First-principles data

intermediate in the aqueous cleavage of the Si-O bond of SiH3-OSiH3 (a cluster model of hydrogen silsesquioxane) by water, 3 further explicit waters, in pure water, associative path; at this point: adduct | ωB97M-V/SMD//B3LYP-D4 | Si-O WBO (bond to leaving group): 0.44 | IAO-derived charge of the silicon center: 1.00 e | q_IAO(leaving O): -1.03 e
fourth transition state in the aqueous cleavage of the Si-O bond of Si(OSiH3)2Cl-OSiH3 (a cluster model of SiO2) by water (helped by H3PO4), 3 further explicit waters, etchant at 1 mol/L, associative path; at this point: Si-O breaks | ωB97M-V/SMD//B3LYP-D4 | Si-O WBO (bond to leaving group): 0.19 | IAO-derived charge of the silicon center: 1.76 e | q_IAO(leaving O): -0.87 e
fourth transition state in the aqueous cleavage of the Si-O bond of Si(OH)F2-OSiH3 (a cluster model of SiO2) by water (helped by H2PO4⁻), 3 further explicit waters, etchant at 1 mol/L, associative path; at this point: Si-O breaks | ωB97M-V/SMD//B3LYP-D4 | Si-O WBO (bond to leaving group): 0.26 | IAO-derived charge of the silicon center: 1.98 e | q_IAO(leaving O): -0.87 e
second transition state in the aqueous cleavage of the Si-O bond of Si(OSi(OH)3)(OH)2-OSi(OH)3 (a cluster model of SiO2) by HF with H3O⁺, 3 further explicit waters, etchant at 1 mol/L, its parts already together, associative path; at this point: H transfer | ωB97M-V/SMD//B3LYP-D4 | Si-O WBO (bond to leaving group): 0.66 | IAO-derived charge of the silicon center: 1.93 e | q_IAO(leaving O): -1.02 e
first intermediate in the aqueous cleavage of the Si-O bond of SiF3-OSi(NH2)3 (a cluster model of silicon oxynitride) by HF with H3O⁺, 3 further explicit waters, etchant at 1 mol/L, its parts already together, associative path; at this point: adduct | ωB97M-V/SMD//B3LYP-D4 | Si-O WBO (bond to leaving group): 0.63 | IAO-derived charge of the silicon center: 2.06 e | q_IAO(leaving O): -1.00 e
fifth transition state in the aqueous cleavage of the Si-O bond of SiF3-OSiH3 (a cluster model of SiO2) by water (helped by NH3), 3 further explicit waters, etchant at 1 mol/L, associative path; at this point: Si-O breaks | ωB97M-V/SMD//B3LYP-D4 | Si-O WBO (bond to leaving group): 0.13 | IAO-derived charge of the silicon center: 1.97 e | q_IAO(leaving O): -0.89 e
fourth transition state in the aqueous cleavage of the Si-O bond of SiF3-OB(OH)2 (a cluster model of borosilicate glass) by acid hydrolysis with H3O⁺, 3 further explicit waters, etchant at 1 mol/L, associative path; at this point: Si-O breaks and H transfer | ωB97M-V/SMD//B3LYP-D4 | Si-O WBO (bond to leaving group): 0.09 | IAO-derived charge of the silicon center: 2.04 e | q_IAO(leaving O): -0.73 e
first intermediate in the aqueous cleavage of the Si-O bond of SiF3-OSi(CH3)3 (a cluster model of a silylated oxide or low-k film) by HF with H3O⁺, 3 further explicit waters, etchant at 1 mol/L, its parts already together, associative path; at this point: adduct | ωB97M-V/SMD//B3LYP-D4 | Si-O WBO (bond to leaving group): 0.67 | IAO-derived charge of the silicon center: 2.05 e | q_IAO(leaving O): -0.97 e
SiO2 model cluster Si(OH)2F-OSiH3 at the first transition state of its silicon–oxygen bond cleavage by HF in aqueous medium, 3 further explicit waters, etchant at 1 mol/L, associative path; at this point: Si-F forms and 2 H transfers | ωB97M-V/SMD//B3LYP-D4 | Si-O WBO (bond to leaving group): 0.72 | IAO-derived charge of the silicon center: 1.97 e | q_IAO(leaving O): -1.02 e | Wiberg index for the partially formed Si-F bond: 0.19
second transition state in the aqueous cleavage of the Si-O bond of Si(OH)-O at a corner of the cube Si8O12, whose other corners bear H (a cluster model of SiO2) by F⁻, 3 further explicit waters, etchant at 1 mol/L, associative path; at this point: Si-O breaks | ωB97M-V/SMD//B3LYP-D4 | Si-O WBO (bond to leaving group): 0.21 | IAO-derived charge of the silicon center: 1.95 e | q_IAO(leaving O): -1.03 e
second transition state for Si–O bond cleavage in Si(OH)3-OSi(OH)3 (SiO2 cluster model) by H3PO4 in aqueous solution, 3 further explicit waters, etchant at 1 mol/L, associative path; at this point: H transfer | ωB97M-V/SMD//B3LYP-D4 | Si-O WBO (bond to leaving group): 0.42 | IAO-derived charge of the silicon center: 1.88 e | q_IAO(leaving O): -0.91 e
aqueous species Si(OH)3–OSO2OH, prior to attack on the bond marked by the dash | ωB97M-V/SMD//B3LYP-D4 | Si-O WBO (bond to leaving group): 0.59 | IAO-derived charge of the silicon center: 1.98 e | q_IAO(leaving O): -0.93 e | orbital energy of the HOMO: -11.837 eV | E(LUMO) (may correspond to a diffuse state): 0.480 eV
intermediate in the aqueous cleavage of the Si-O bond of Si(CH3)2(OH)-OSiH3 (a cluster model of a low-k organosilicate) by water, 3 further explicit waters, in pure water, associative path; at this point: adduct | ωB97M-V/SMD//B3LYP-D4 | Si-O WBO (bond to leaving group): 0.51 | IAO-derived charge of the silicon center: 1.67 e | q_IAO(leaving O): -1.05 e
intermediate in the aqueous cleavage of the Si-O bond of Si(NH2)(OH)2-OSiH3 (a cluster model of silicon oxynitride) by OH⁻, 3 further explicit waters, etchant at 1 mol/L, associative path; at this point: adduct | ωB97M-V/SMD//B3LYP-D4 | Si-O WBO (bond to leaving group): 0.50 | IAO-derived charge of the silicon center: 1.81 e | q_IAO(leaving O): -1.02 e
TS2 (aqueous Si–O cleavage by OH⁻, Si(OH)2F-OSi(OH)3 cluster model of SiO2), 2 further explicit waters, etchant at 1 mol/L, associative path; at this point: Si-O breaks | ωB97M-V/SMD//B3LYP-D4 | Si-O WBO (bond to leaving group): 0.21 | IAO-derived charge of the silicon center: 1.94 e | q_IAO(leaving O): -1.07 e
first transition state in the aqueous cleavage of the Si-O bond of Si-OH at a corner of the cube Si8O12, whose other corners bear H (a cluster model of SiO2) by HF2⁻, 3 further explicit waters, etchant at 1 mol/L, associative path; at this point: Si-F forms and H transfer | ωB97M-V/SMD//B3LYP-D4 | Si-O WBO (bond to leaving group): 0.63 | IAO-derived charge of the silicon center: 1.91 e | q_IAO(leaving O): -0.83 e | Wiberg index for the partially formed Si-F bond: 0.17
third transition state in the aqueous cleavage of the Si-O bond of Si(NH2)3-OSiH3 (a cluster model of silicon oxynitride) by water (helped by H3PO4), 3 further explicit waters, etchant at 1 mol/L, associative path; at this point: 2 H transfers | ωB97M-V/SMD//B3LYP-D4 | Si-O WBO (bond to leaving group): 0.61 | IAO-derived charge of the silicon center: 1.79 e | q_IAO(leaving O): -1.03 e
IM2 (aqueous Si–O cleavage by HF2⁻, SiF3-OSi(OH)2F cluster model of SiO2), 3 further explicit waters, etchant at 1 mol/L, associative path; at this point: adduct | ωB97M-V/SMD//B3LYP-D4 | Si-O WBO (bond to leaving group): 0.53 | IAO-derived charge of the silicon center: 1.99 e | q_IAO(leaving O): -1.04 e
the second intermediate in the aqueous cleavage of the Si-O bond of Si(OH)2F-OSi(OH)3 (a cluster model of SiO2) by two HF, 3 further explicit waters, etchant at 1 mol/L, its parts already together, associative path; at this point: adduct | ωB97M-V/SMD//B3LYP-D4 | Si-O WBO (bond to leaving group): 0.37 | IAO-derived charge of the silicon center: 1.99 e | q_IAO(leaving O): -0.88 e
the fourth transition state in the aqueous cleavage of the Si-O bond of Si(OH)3-OAs(OH)2 (a cluster model of arsenic-doped oxide) by HF with H3O⁺, 3 further explicit waters, etchant at 1 mol/L, its parts already together, associative path; at this point: Si-O breaks | ωB97M-V/SMD//B3LYP-D4 | Si-O WBO (bond to leaving group): 0.19 | IAO-derived charge of the silicon center: 1.97 e | q_IAO(leaving O): -0.80 e
the second transition state in the aqueous cleavage of the Si-O bond of Si(OSiH3)3-OH (a cluster model of SiO2) by HF2⁻, 3 further explicit waters, etchant at 1 mol/L, associative path; at this point: 2 H transfers | ωB97M-V/SMD//B3LYP-D4 | Si-O WBO (bond to leaving group): 0.53 | IAO-derived charge of the silicon center: 1.89 e | q_IAO(leaving O): -0.81 e
the second transition state in the aqueous cleavage of the Si-O bond of Si(OH)3-OB(OH)3⁻ (a cluster model of borosilicate glass) by F⁻, 3 further explicit waters, etchant at 1 mol/L, associative path; at this point: H transfer | ωB97M-V/SMD//B3LYP-D4 (remark: continuum solvation is poor at so high a charge) | Si-O WBO (bond to leaving group): 0.44 | IAO-derived charge of the silicon center: 1.90 e | q_IAO(leaving O): -0.81 e
third transition state in the aqueous cleavage of the Si-O bond of SiF3-OSi(NH2)3 (a cluster model of silicon oxynitride) by F⁻, 3 further explicit waters, etchant at 1 mol/L, associative path; at this point: H transfer | ωB97M-V/SMD//B3LYP-D4 | Si-O WBO (bond to leaving group): 0.55 | IAO-derived charge of the silicon center: 1.96 e | q_IAO(leaving O): -1.03 e
first intermediate in the aqueous cleavage of the Si-O bond of Si(OSiH3)F2-OSiH3 (a cluster model of SiO2) by HF2⁻ with NH4⁺, 3 further explicit waters, etchant at 1 mol/L, its parts already together, associative path; at this point: adduct | ωB97M-V/SMD//B3LYP-D4 | Si-O WBO (bond to leaving group): 0.66 | IAO-derived charge of the silicon center: 1.99 e | q_IAO(leaving O): -1.00 e